First-principles data

With r²SCAN, we obtain for Na3Cd3RuO8 in R-3m a N_4d(EF) of Cd in states/(eV·Cd atom) of 0.034, a N_4d(EF) of Ru in states/(eV·Ru atom) of 1.39 and a N_2p(EF) of O in states/(eV·O atom) of 0.29.

With r²SCAN, we obtain for orthorhombic BaVSeS2 in Amm2, orthorhombic a N_5d(EF) of Ba in states/(eV·Ba atom) of 0.052, a N_3d(EF) of V in states/(eV·V atom) of 1.11, a N_4p(EF) of Se in states/(eV·Se atom) of 0.38 and a N_3p(EF) of S in states/(eV·S atom) of 0.25.

Calculations on BaPt2Sb2 in P21/m with r²SCAN yield a N_5d(EF) of Ba in states/(eV·Ba atom) of 0.46, a N_5d(EF) of Pt in states/(eV·Pt atom) of 0.40, a N_5s(EF) of Sb in states/(eV·Sb atom) of 0.066 and a N_5p(EF) of Sb in states/(eV·Sb atom) of 0.52.

Calculations on orthorhombic Cu5AgAu4 in Pmmm, orthorhombic with r²SCAN yield a N_3d(EF) of Cu in states/(eV·Cu atom) of 0.095, a N_4d(EF) of Ag in states/(eV·Ag atom) of 0.053 and a N_5d(EF) of Au in states/(eV·Au atom) of 0.092.

With r2SCAN+rVV10, we obtain for cubic Bi5S8 in F-43m, cubic a N_6s(EF) of Bi in states/(eV·Bi atom) of 0.11, a N_6p(EF) of Bi in states/(eV·Bi atom) of 0.017 and a N_3p(EF) of S in states/(eV·S atom) of 0.31.

With r²SCAN, we obtain for ScZnIn in P63/mmc a N_3d(EF) of Sc in states/(eV·Sc atom) of 1.11, a N_3d(EF) of Zn in states/(eV·Zn atom) of 0.014, a N_5s(EF) of In in states/(eV·In atom) of 0.009 and a N_5p(EF) of In in states/(eV·In atom) of 0.29.

With r²SCAN, we obtain for tetragonal Mg5Pd4Zn in P4/mmm, tetragonal a N_4d(EF) of Pd in states/(eV·Pd atom) of 0.16 and a N_3d(EF) of Zn in states/(eV·Zn atom) of 0.003.

With r²SCAN, we obtain for hexagonal Zr2Mo3Ir in P6_3/mmc, hexagonal a N_4d(EF) of Zr in states/(eV·Zr atom) of 0.72, a N_4d(EF) of Mo in states/(eV·Mo atom) of 0.82 and a N_5d(EF) of Ir in states/(eV·Ir atom) of 0.68.

With r2SCAN+U, we obtain for tetragonal Sr3Mn2O5Cl2 in I4/mmm, tetragonal a N_4d(EF) of Sr in states/(eV·Sr atom) of 0.014, a N_3d(EF) of Mn in states/(eV·Mn atom) of 0.48, a N_2p(EF) of O in states/(eV·O atom) of 0.19 and a N_3p(EF) of Cl in states/(eV·Cl atom) of 0.027.

Calculations on Ti4Mn3Co in P4/mmm with r²SCAN yield a N_3d(EF) of Ti in states/(eV·Ti atom) of 0.44, a N_3d(EF) of Mn in states/(eV·Mn atom) of 0.81 and a N_3d(EF) of Co in states/(eV·Co atom) of 0.17.

With r²SCAN, we obtain for monoclinic Ru2Ir3 in P2_1/m, monoclinic a N_4d(EF) of Ru in states/(eV·Ru atom) of 0.99 and a N_5d(EF) of Ir in states/(eV·Ir atom) of 0.88.

Calculations on Ag5Zn2Sn in I4/mmm with r²SCAN yield a N_4d(EF) of Ag in states/(eV·Ag atom) of 0.043, a N_3d(EF) of Zn in states/(eV·Zn atom) of 0.004, a N_5s(EF) of Sn in states/(eV·Sn atom) of 0.10 and a N_5p(EF) of Sn in states/(eV·Sn atom) of 0.45.

With r²SCAN, we obtain for orthorhombic VCrNiPt in Pmmm, orthorhombic a N_3d(EF) of V in states/(eV·V atom) of 0.76, a N_3d(EF) of Cr in states/(eV·Cr atom) of 0.90, a N_3d(EF) of Ni in states/(eV·Ni atom) of 0.67 and a N_5d(EF) of Pt in states/(eV·Pt atom) of 0.36.

With r²SCAN, we obtain for orthorhombic Sr2CaCu4O8 in Cmmm, orthorhombic a N_4d(EF) of Sr in states/(eV·Sr atom) of 0.013, a N_3d(EF) of Ca in states/(eV·Ca atom) of 0.006, a N_3d(EF) of Cu in states/(eV·Cu atom) of 0.37 and a N_2p(EF) of O in states/(eV·O atom) of 0.18.

With r²SCAN, we obtain for orthorhombic Ru6ZnAl5 in Immm, orthorhombic a N_4d(EF) of Ru in states/(eV·Ru atom) of 1.50, a N_3d(EF) of Zn in states/(eV·Zn atom) of 0.081 and a N_3p(EF) of Al in states/(eV·Al atom) of 0.17.

Calculations on monoclinic Cr5C2 in C2/c, monoclinic with r²SCAN yield a N_3d(EF) of Cr in states/(eV·Cr atom) of 0.82 and a N_2p(EF) of C in states/(eV·C atom) of 0.077.

Calculations on orthorhombic Ca2Pt3Au4 in Fmmm, orthorhombic with r²SCAN yield a N_3d(EF) of Ca in states/(eV·Ca atom) of 0.15, a N_5d(EF) of Pt in states/(eV·Pt atom) of 0.33 and a N_5d(EF) of Au in states/(eV·Au atom) of 0.061.

Calculations on orthorhombic Mg3Zr2Ti2 in Cmmm, orthorhombic with r²SCAN yield a N_4d(EF) of Zr in states/(eV·Zr atom) of 0.45 and a N_3d(EF) of Ti in states/(eV·Ti atom) of 0.91.

With r²SCAN, we obtain for ZrNb2Ga4 in I4/mmm a N_4d(EF) of Zr in states/(eV·Zr atom) of 0.39, a N_4d(EF) of Nb in states/(eV·Nb atom) of 0.37, a N_4s(EF) of Ga in states/(eV·Ga atom) of 0.014 and a N_4p(EF) of Ga in states/(eV·Ga atom) of 0.052.

With r2SCAN+U, we obtain for cubic LaMn3Ti4O12 in Im-3, cubic a N_5d(EF) of La in states/(eV·La atom) of 0.016, a N_4f(EF) of La in states/(eV·La atom) of 0.045, a N_3d(EF) of Mn in states/(eV·Mn atom) of 0.005, a N_3d(EF) of Ti in states/(eV·Ti atom) of 0.62 and a N_2p(EF) of O in states/(eV·O atom) of 0.025.

Calculations on LaFe6Sn6 in P6/mmm with r²SCAN yield a N_5d(EF) of La in states/(eV·La atom) of 0.52, a N_4f(EF) of La in states/(eV·La atom) of 0.075, a N_3d(EF) of Fe in states/(eV·Fe atom) of 0.73, a N_5s(EF) of Sn in states/(eV·Sn atom) of 0.036 and a N_5p(EF) of Sn in states/(eV·Sn atom) of 0.17.

With r²SCAN, we obtain for Ca2GaSi2 in C2/m a N_3d(EF) of Ca in states/(eV·Ca atom) of 0.39, a N_4s(EF) of Ga in states/(eV·Ga atom) of 0.063, a N_4p(EF) of Ga in states/(eV·Ga atom) of 0.27 and a N_3p(EF) of Si in states/(eV·Si atom) of 0.29.

Calculations on monoclinic Ca4Pd3 in C2/m, monoclinic with r²SCAN yield a N_3d(EF) of Ca in states/(eV·Ca atom) of 0.39 and a N_4d(EF) of Pd in states/(eV·Pd atom) of 0.11.

With r²SCAN, we obtain for tetragonal La2MnPt3Ge4 in P-4m2, tetragonal a N_5d(EF) of La in states/(eV·La atom) of 0.49, a N_4f(EF) of La in states/(eV·La atom) of 0.092, a N_3d(EF) of Mn in states/(eV·Mn atom) of 0.41, a N_5d(EF) of Pt in states/(eV·Pt atom) of 0.25, a N_4s(EF) of Ge in states/(eV·Ge atom) of 0.058 and a N_4p(EF) of Ge in states/(eV·Ge atom) of 0.31.

With r²SCAN, we obtain for MoCrAl2B2 in Amm2 a N_4d(EF) of Mo in states/(eV·Mo atom) of 0.47, a N_3d(EF) of Cr in states/(eV·Cr atom) of 0.75, a N_3p(EF) of Al in states/(eV·Al atom) of 0.050 and a N_2p(EF) of B in states/(eV·B atom) of 0.036.

With r²SCAN, we obtain for Pd4AgSn in C2/m a N_4d(EF) of Pd in states/(eV·Pd atom) of 0.30, a N_4d(EF) of Ag in states/(eV·Ag atom) of 0.062, a N_5s(EF) of Sn in states/(eV·Sn atom) of 0.14 and a N_5p(EF) of Sn in states/(eV·Sn atom) of 0.33.

Calculations on rhombohedral Sc4Pd2AuIn in R-3m, rhombohedral with r²SCAN yield a N_3d(EF) of Sc in states/(eV·Sc atom) of 0.79, a N_4d(EF) of Pd in states/(eV·Pd atom) of 0.22, a N_5d(EF) of Au in states/(eV·Au atom) of 0.064, a N_5s(EF) of In in states/(eV·In atom) of 0.040 and a N_5p(EF) of In in states/(eV·In atom) of 0.31.

With r²SCAN, we obtain for hexagonal Zr10Bi3Sb3 in P-62m, hexagonal a N_4d(EF) of Zr in states/(eV·Zr atom) of 1.10, a N_6s(EF) of Bi in states/(eV·Bi atom) of 0.028, a N_6p(EF) of Bi in states/(eV·Bi atom) of 0.11, a N_5s(EF) of Sb in states/(eV·Sb atom) of 0.012 and a N_5p(EF) of Sb in states/(eV·Sb atom) of 0.10.

With r2SCAN+rVV10, we obtain for tetragonal Ba5BiAs2 in I4/mcm, tetragonal a N_5d(EF) of Ba in states/(eV·Ba atom) of 0.047, a N_6s(EF) of Bi in states/(eV·Bi atom) of 0.001, a N_6p(EF) of Bi in states/(eV·Bi atom) of 0.011, a N_4s(EF) of As in states/(eV·As atom) of 0.003 and a N_4p(EF) of As in states/(eV·As atom) of 0.029.

With r²SCAN, we obtain for orthorhombic Ba2AuGe3 in Fmmm, orthorhombic a N_5d(EF) of Ba in states/(eV·Ba atom) of 0.18, a N_5d(EF) of Au in states/(eV·Au atom) of 0.022, a N_4s(EF) of Ge in states/(eV·Ge atom) of 0.007 and a N_4p(EF) of Ge in states/(eV·Ge atom) of 0.13.

Calculations on rhombohedral Ca14Si19 in R-3c, rhombohedral with r²SCAN yield a N_3d(EF) of Ca in states/(eV·Ca atom) of 0.23 and a N_3p(EF) of Si in states/(eV·Si atom) of 0.13.

Calculations on Cu4Zn5Ga in C2/m with r²SCAN yield a N_3d(EF) of Cu in states/(eV·Cu atom) of 0.078, a N_3d(EF) of Zn in states/(eV·Zn atom) of 0.006, a N_4s(EF) of Ga in states/(eV·Ga atom) of 0.078 and a N_4p(EF) of Ga in states/(eV·Ga atom) of 0.48.